1. diamond cubic Si (Fd-3m), interstitial C, charge 0, C2v symmetry, local vibrational mode: the 2nd highest of 2, mainly a stretch of Si-C: HSE06 at r2SCAN's lattice harmonic wavenumber (64-site cell, one k-point) 958 cm-1